DFT results

Q: What does GGA-PBEsol give for Ta₂WGeSi₅ (space group C2)?
A: The density of states within about 0.2 eV of the Fermi level is 0.263 states/eV per atom, the shear modulus (Hill average) is 149.2 GPa, the Young's modulus (Hill average) is 359.1 GPa, the Poisson's ratio (Hill average) is 0.203, the longitudinal speed of sound in a polycrystal is 6.379 km/s and the transverse speed of sound in a polycrystal is 3.894 km/s.

Q: What does HSE give for RaAlInTe₄ (space group I222) (uniaxial [100] strain of +2.4%)?
A: The longest distance from Ra to its first shell of neighbours is 3.739 Å and the mean transverse strain is -0.604 %.

Task: estimate the r²SCAN result for InGa4As4Sb (space group Imm2).
Answer: volume 25.0 Å³/atom

Task: estimate the HSE result for ScLiO₂ (space group P6₃/mmc).
Answer: calculated smallest direct gap 5.317 eV

Q: What does HSE give for ε-triiron nitride (remark: doubtful; without LO-TO splitting)?
A: The highest zone-center phonon frequency is 553 cm-1.

Task: estimate the GGA-PBEsol result for Cs2NaRhF6 (space group Fm-3m) (+1.5% biaxial strain in the (001) plane).
Answer: static dielectric constant 7.4

Task: estimate the r2SCAN+D3(BJ) result for ZnInF6 (space group R-3) (+1.8% shear strain between [0001] and [1-100]).
Answer: density of states within about 0.2 eV of the Fermi level 0.935 states/eV per atom, energy relative to the unstrained cell 0.545 meV/atom and shear stress 0.750 GPa

Q: What does rVV10 give for SnBi₂Te₄ (space group R-3m)?
A: The lowest optical phonon at the zone centre (negative if imaginary) is 28.70 cm⁻¹.